According to DFT (r2SCAN), trigonal PtS$_{8}$SnTi$_{2}$ (P3m1, no. 156) (remark: doubtful: it includes the strain energy of another functional's geometry) has an energy of formation of -0.97 eV per atom.
According to DD-RSH-CAM, rhombohedral LuNaS$_{2}$ (R-3m, no. 166) (+1.5% biaxial strain parallel to (0001)) has a calculated smallest direct gap of 5.101 eV.
According to r²SCAN+D3(BJ), monoclinic FOSr (C2/m, no. 12) (lattice parameters set to CaOF values) has a calculated band gap of 4.51 eV.
At the DFT (LDA) level, trigonal CuPd (P3m1, no. 156) shows a density of states within about 0.2 eV of the Fermi level of 0.559 states/eV per atom and a mean Fermi velocity of 5.502 10⁵ m/s.
At the RPA@r²SCAN level, tetragonal AlCZr (P4/nmm, no. 129) shows an energy of formation of -0.62 eV per atom.
At the DFT (LDA) level, cubic Cr$_{4}$HfNb (F-43m, no. 216) (remark: doubtful: it includes the strain energy of another functional's geometry) shows an energy of formation of -0.07 eV per atom.
At the BEEF-vdW level, Ta2MoCo (P4/mmm) (remark: without LO-TO splitting) shows a top optical phonon of 248 cm⁻¹.
According to vdW-DF2, trigonal HKNaP (P3m1, no. 156) has a bulk modulus of 17 GPa.